{"compound": "SrAu2Al", "space_group": "R-3m, rhombohedral", "method": "DFT-PBEsol", "density of states within about 0.2 eV of the Fermi energy [states/eV per atom]": 0.448, "mean magnitude of the group velocity on the Fermi surface [10⁵ m/s]": 7.511, "G_VRH [GPa]": 26.50, "VRH Young's modulus [GPa]": 69.83, "C11 [GPa]": 127.8, "C12 [GPa]": 57.77}
{"compound": "HfCu2", "space_group": "P6/mmm, hexagonal", "method": "HISS", "density of states within about 0.2 eV of the Fermi energy [states/eV per atom]": 0.335, "mean magnitude of the group velocity on the Fermi surface [10⁵ m/s]": 6.036}